DFT results

r2SCAN predicts that Sr<sub>3</sub>RuC<sub>4</sub> in C2/m has a volume of 18.6 Å³/atom.
HSE06 gives Cd<sub>Bi</sub> in a sheet of Bi<sub>2</sub>Sb<sub>2</sub>S<sub>3</sub>Te<sub>3</sub> (site fraction 1/4) (remark: doubtful) a work function of 5.52 eV.
MGGAC predicts that Ir<sub>In</sub> in rock-salt indium(III) phosphide (25% Ir substitution) has a density of states within about 0.4 eV of the Fermi level of 0.272 states/eV per atom.
PBEsol gives the (001) surface of Pd3AsSe in C2/m (12.8 Å film) a mean distance to the nearest neighbour of 2.452 Å, a distance between the film's outermost nuclei of 10.37 Å and a shortest distance between two atoms of 2.402 Å.
PBEsol gives RbCrCl<sub>3</sub> in C2/c (remark: not the ground state) a net moment of 0.80 μB/atom.
r2SCAN gives the (101) surface of gadolinium oxytelluride (Gd<sub>2</sub>O<sub>2</sub>Te) in I4/mmm (3.7 Å thick) a largest spin moment on one atom of 6.756 μB.
r2SCAN predicts that Mo<sub>Sc</sub> in hexagonal delafossite ScCuO<sub>2</sub> (site fraction 1/8) has a lattice constant a of 3.213 Å, a lattice constant c of 11.38 Å, a mean distance from the doped site to its 6 nearest neighbours of 2.133 Å and a change in volume per atom of 0.043 %.
PBEsol gives the (100) surface of BaCuCoF<sub>6</sub> in C2 (11.2 Å thick) (remark: doubtful: the gap is so narrow that the bands may be crossed or inverted) a calculated band gap of 0.14 eV.
r²SCAN+D3(BJ)-ATM predicts that Ta<sub>Ge</sub> (4-fold site) in γ-germanium(IV) nitride in Fd-3m (site fraction 1/12) has a substitution energy of -0.57 eV.
PBEsol predicts that Mn<sub>3</sub>Fe<sub>2</sub>Ge<sub>3</sub> in Fmmm has a transverse speed of sound in a polycrystal of 3.536 km/s and an elastic Debye temperature of 521.7 K.
WC predicts that LaY<sub>5</sub>Sb<sub>4</sub>As<sub>2</sub> in P1 (remark: doubtful: it includes the strain energy of another functional's geometry) has an energy of formation of -1.33 eV/atom.
HSE06 predicts that Cu substituting for Pt (site 2 of 2) in MgScPt4Si2 in Amm2 (1 in 12) has a density of states within about 0.4 eV of the Fermi level of 0.217 states/eV per atom.
HSE06 gives a neutral Pt vacancy in CaPt3B in P-6m2 (30-atom cell) a density of states within about 0.4 eV of the Fermi level of 0.159 states/eV per atom.
r2SCAN gives a neutral Al-on-Ni antisite in NiAl2O4 in Imma (28-atom cell) a net spin moment of the cell of 5 μB and a largest spin moment on one atom of 1.527 μB.
r2SCAN predicts that Pb<sub>Al</sub> in BaPd<sub>2</sub>Al in R-3m (site fraction 1/8) has a density of states within about 0.4 eV of the Fermi level of 0.466 states/eV per atom.
PBEsol predicts that Cu substituting for Co (next to 6 Fe and 2 Mn) in MnFe5Co6 in C2/m (1 in 12) has a substitution energy of 0.69 eV.
HISS gives the (100) surface of GaAlBAs<sub>3</sub> in Imm2 (7.5 Å thick) (remark: doubtful: it includes the strain energy of another functional's geometry) a surface energy of 0.80 J/m2.
r2SCAN predicts that a (100) film of FeIr<sub>2</sub>Rh (thickness ≈ 8 Å, indexed as {110} in the underlying tetragonal cell, Cr substituted for the outermost Fe) has a net moment of 0.73 μB/atom.
PBEsol+SOC gives Pd<sub>Ir</sub> in IrAl<sub>3</sub> in P6<sub>3</sub>/mmc (25% Pd substitution) a density of states within about 0.4 eV of the Fermi level of 0.267 states/eV per atom.
PBEsol predicts that Vac<sub>Pt</sub><sup>×</sup> (next to 1 Pt and 4 Sb) in BaPt<sub>2</sub>Sb<sub>2</sub> in C2/m (periodic cell with 40 atoms) has a density of states within about 0.4 eV of the Fermi level of 0.491 states/eV per atom.
HSE06 gives MgZn<sub>2</sub>Se<sub>2</sub>Te in P3m1 a calculated widest gap near the Fermi level of 1.359 eV and a calculated gap between filled and empty levels of 1.359 eV.
r²SCAN+D3(BJ) predicts that a sheet of BaBi<sub>2</sub>O<sub>4</sub> in C2/m (N = 2 layers) has a calculated band gap of 3.19 eV.
PET-OMat-S (machine-learned potential) gives MgHg<sub>2</sub>SSe<sub>2</sub> in Cmc2<sub>1</sub> a volume of 28.1 Å³/atom.
HSE06 gives Vac<sub>S</sub><sup>×</sup> in ordered MgS<sub>0.25</sub>Te<sub>0.75</sub> in Pmm2 (32-atom supercell, elemental reference states) (remark: doubtful: it includes the strain energy of another functional's geometry) a defect formation energy of 4.49 eV.